DFT results

With MACE-MPA-0 (machine-learned potential), we obtain for the point defect H(i)⁰ in ZnSrB2O5 (C2, #5) (27-atom cell, μ_i = μ_i(pure element)) a formation enthalpy of 0.52 eV.